CdMgBaAs2 (Cmme, no. 67) by HSE06+D3 -> calculated bandgap 0.60 eV
SiS2 (Fdd2, no. 43) by HSE06 -> calculated bandgap 4.13 eV
GaZnPS (Pmm2, no. 25) by HSE06 -> calculated bandgap 1.73 eV
Cu2OF2 (Fddd) by HSE06 -> calculated bandgap 4.12 eV
ThC2N4 (Fddd, no. 70) by HSE06 -> calculated bandgap 4.47 eV
Ga5Al3As8 (P-4) by HSEsol -> calculated bandgap 1.78 eV
Ir2TiHfLi2GeSi (R3m, no. 160) by HSE06 -> calculated bandgap 1.91 eV
As2SO8 (Cc, no. 9) by r2SCAN+rVV10 -> calculated bandgap 2.54 eV
SrN4 (I4/mmm, no. 139) by r2SCAN -> calculated bandgap 0.00 eV
chalcopyrite CdGeAs2 (I-42d, no. 122) by QSGW -> calculated bandgap 0.65 eV [lab value: band gap 0.55 eV (chalcopyrite)]
Cu5S2Cl3 (C2, no. 5) by r2SCAN -> calculated bandgap 0.00 eV
Lu2HfO5 (Cmcm) by HSE06 -> calculated bandgap 5.70 eV